Simulation summary

Si (space group Fd-3m), W on Si's site at the 90° Shockley partial, Burgers vector 1/6⟨112⟩, line along ⟨110⟩, glide plane (111), core structure: glide set, with the double-period reconstruction, one defect per 15.4 Å of line by r²SCAN (remark: this method missed its lab check) → defect–dislocation binding energy at E_F = E_V + 0.07 eV, positive for attraction 0.84 eV, defect–dislocation binding energy at E_F = E_V + 0.59 eV, positive for attraction 1.05 eV
C (space group Fd-3m), Ti on C's site at the 90° Shockley partial, Burgers vector 1/6⟨112⟩, line along ⟨110⟩, glide plane (111), core structure: glide set, with the double-period reconstruction, one defect per 10.1 Å of line by dielectric-dependent r2SCAN hybrid on r2SCAN geometries (remark: the same calculation in r2SCAN missed its lab check in Si) → binding energy to the dislocation in charge state 0 (positive = attractive) 4.14 eV
silicon carbide (space group F-43m), N interstitial at the Si-core Lomer dislocation, Burgers vector 1/2⟨110⟩, line along ⟨110⟩, glide plane (001), core structure: 5/7 ring, one defect per 12.3 Å of line by dielectric-dependent r2SCAN hybrid on r2SCAN geometries (remark: the same calculation in r2SCAN missed its lab check in Si; may be much too strong, as the cell's other dislocations add to the shear; the crystal between the cell's cores is strongly sheared) → binding energy to the dislocation (positive = attractive) for a mid-gap Fermi level, charge state 0 at the core and +1 in the bulk 4.13 eV
GaAs (space group F-43m), Bi on As's site at the Ga core of the 30° Shockley partial, Burgers vector 1/6⟨112⟩, line along ⟨110⟩, glide plane (111), core structure: glide set, with its core atoms paired along the line, one defect per 16.0 Å of line by r²SCAN (remark: this method missed its lab check in Si) → defect–dislocation binding energy at E_F = E_V + 0.18 eV, positive for attraction 0.36 eV, defect–dislocation binding energy at E_F = E_V + 0.88 eV, positive for attraction 0.36 eV
aluminum arsenide (space group F-43m), Mn substituting for Al at the Al core of a 90° Shockley partial, Burgers vector 1/6⟨112⟩, line along ⟨110⟩, glide plane (111), core structure: glide set, with the double-period reconstruction, one defect per 16.1 Å of line by r²SCAN (remark: this method missed its lab check in Si; includes the potential of a charged line, which depends on the cell) → defect–dislocation binding energy at E_F = E_V + 0.78 eV, positive for attraction 0.95 eV, defect–dislocation binding energy at E_F = E_V + 1.29 eV, positive for attraction 0.07 eV
InP (space group F-43m), Ga on P's site at the In core of the 30° Shockley partial, Burgers vector 1/6⟨112⟩, line along ⟨110⟩, glide plane (111), core structure: glide set, with its core atoms paired along the line, one defect per 16.7 Å of line by dielectric-dependent r2SCAN hybrid on r2SCAN geometries (remark: the same calculation in r2SCAN missed its lab check in Si) → E_b to the dislocation, attraction positive, E_F − E_VBM = 65% of E_g, q = 0 at the core and -1 in the bulk 1.16 eV
niobium metal (space group Im-3m), indium replacing niobium at the pure edge (1/2)⟨111⟩ dislocation, 1/2⟨111⟩(110) slip system, dislocation line along ⟨112⟩, one defect every 8.0 Å along the dislocation by RPBE on PBEsol geometries (remark: the same calculation in r2SCAN missed its lab check in other metals) → defect–dislocation interaction energy, with attraction counted as positive 0.15 eV
tungsten (space group Im-3m), Ti substituting for W at a ⟨100⟩ edge dislocation, dislocation with b = ⟨100⟩ lying along ⟨011⟩ in the (011) slip plane, defect–image distance 8.9 Å along the line by RPBE on PBEsol geometries (remark: the same calculation in r2SCAN missed its lab check) → defect–dislocation interaction energy, with attraction counted as positive 0.25 eV